Simulation summary

Formula	Symmetry	Case	Theory	Result
NiCuAl2	P4/mmm	(110) surface, 10.2 Å film	DFT-PBEsol	mean NN distance 2.467 Å; separation of the film's two opposite outermost atomic planes 8.372 Å; minimum interatomic distance 2.382 Å
Nb2SC MAX phase	P63/mmc	(11-20) surface, 6.5 Å film	DFT-PBEsol	mean NN distance 2.225 Å; separation of the film's two opposite outermost atomic planes 5.443 Å; minimum interatomic distance 2.106 Å
InN	F-43m	(110) surface, 7.1 Å film	DFT-PBE	mean NN distance 2.129 Å; separation of the film's two opposite outermost atomic planes 5.464 Å; minimum interatomic distance 2.087 Å
(11-20)-oriented Si2CGe surface	#160	film thickness 5.1 Å	DFT-PBE	mean NN distance 2.008 Å; separation of the film's two opposite outermost atomic planes 4.777 Å; minimum interatomic distance 1.812 Å
(11-20)-oriented BaPbS2 surface	#166	film thickness 4.3 Å	DFT-PBEsol	mean NN distance 2.730 Å; separation of the film's two opposite outermost atomic planes 2.171 Å; minimum interatomic distance 2.647 Å
(010)-oriented SrSO3 surface	#11	film thickness 13.1 Å	DFT-PBEsol	mean NN distance 1.739 Å; separation of the film's two opposite outermost atomic planes 12.71 Å; minimum interatomic distance 1.516 Å
rhombohedral SbI3	#148	two-dimensional crystal, 2-layer	PBE+D3(BJ)	mean NN distance 3.026 Å; out-of-plane distance between the outermost atoms 10.44 Å; average interlayer distance d 6.867 Å
Sc2Ta2GaAs	F222	(110) surface, 9.1 Å film	DFT-PBE	mean NN distance 2.744 Å; separation of the film's two opposite outermost atomic planes 8.046 Å; minimum interatomic distance 2.691 Å
(0001)-oriented CoAlO3 surface	#148	film thickness 12.9 Å	DFT-PBEsol	mean NN distance 1.830 Å; separation of the film's two opposite outermost atomic planes 10.81 Å; minimum interatomic distance 1.744 Å
TaC	-	film with its surfaces parallel to the (110) planes, about 8 Å thick, with niobium in place of the outermost tantalum	DFT-PBEsol	mean NN distance 2.140 Å; out-of-plane distance between the outermost atoms 6.295 Å; nearest-neighbor distance between a substituted site and the rest of the film 2.085 Å
FeB-type HfSi	Pnma	(100) surface, 3.4 Å film	DFT-PBEsol	mean NN distance 2.525 Å; separation of the film's two opposite outermost atomic planes 1.926 Å; minimum interatomic distance 2.459 Å
(0001)-oriented alpha-quartz GeO2 surface	-	film thickness 9.6 Å	DFT-PBE	mean NN distance 1.757 Å; separation of the film's two opposite outermost atomic planes 7.153 Å; minimum interatomic distance 1.748 Å
(110)-oriented CoNiAl2 surface	#123	film thickness 6.0 Å	DFT-PBEsol	mean NN distance 2.426 Å; separation of the film's two opposite outermost atomic planes 4.207 Å; minimum interatomic distance 2.383 Å
Mg3Cd	P63/mmc	(10-11) surface, 14.9 Å film	DFT-PBE	mean NN distance 3.078 Å; separation of the film's two opposite outermost atomic planes 14.51 Å; minimum interatomic distance 3.012 Å
(110)-oriented Ta2MoCo surface	#225	film thickness 6.7 Å	DFT-PBE	mean NN distance 2.653 Å; separation of the film's two opposite outermost atomic planes 4.401 Å; minimum interatomic distance 2.592 Å
SbPbAsO6	P312	(11-20) surface, 7.8 Å film	DFT-r2SCAN	mean NN distance 1.889 Å; separation of the film's two opposite outermost atomic planes 7.516 Å; minimum interatomic distance 1.691 Å
Ta2Sn2Se7S	-	two-dimensional crystal	DFT-r2SCAN	mean NN distance 2.581 Å; out-of-plane distance between the outermost atoms 3.125 Å; a-axis lattice constant 7.323 Å; b 13.52 Å; mean separation ⟨d⟩ between sulfur and its 3 closest neighbors 2.558 Å; mean separation ⟨d⟩ between selenium and its 3 closest neighbors 2.681 Å
TaNb3S8	-	two-dimensional crystal	DFT-PBEsol	mean NN distance 2.453 Å; out-of-plane distance between the outermost atoms 3.182 Å; a-axis lattice constant 6.605 Å; mean separation ⟨d⟩ between tantalum and its 6 closest neighbors 2.455 Å; mean separation ⟨d⟩ between niobium and its 6 closest neighbors 2.464 Å
(110)-oriented SrB6 surface	#221	film thickness 14.8 Å	DFT-r2SCAN	mean NN distance 1.881 Å; separation of the film's two opposite outermost atomic planes 13.54 Å; minimum interatomic distance 1.610 Å
(110)-oriented face-centered cubic Ag surface	-	film thickness 5.7 Å	DFT-PBEsol	mean NN distance 2.785 Å; separation of the film's two opposite outermost atomic planes 4.086 Å; minimum interatomic distance 2.785 Å
(11-20)-oriented Si3C surface	#160	film thickness 6.8 Å	DFT-PBE	mean NN distance 1.988 Å; separation of the film's two opposite outermost atomic planes 6.521 Å; minimum interatomic distance 1.840 Å
(100)-oriented α-MoGe2 surface	-	film thickness 6.3 Å	DFT-PBEsol	mean NN distance 2.566 Å; separation of the film's two opposite outermost atomic planes 5.340 Å; minimum interatomic distance 2.549 Å
(100)-oriented In2AlAs3 surface	#119	film thickness 4.3 Å	DFT-PBE	mean NN distance 2.532 Å; separation of the film's two opposite outermost atomic planes 2.832 Å; minimum interatomic distance 2.420 Å
Y2Sc3N5	-	film with its surfaces parallel to the (100) planes, approximately 10 Å thick, {211} in cubic notation, with lutetium replacing the outermost yttrium	DFT-PBEsol	mean NN distance 2.120 Å; out-of-plane distance between the outermost atoms 8.075 Å; nearest-neighbor distance between a substituted site and the rest of the film 2.093 Å